{"formula": "Na2H2SbI", "sg": "Pm", "xc": "DFT (PBE)", "mean I-site bond distance (CN = 5) [Å]": 3.273}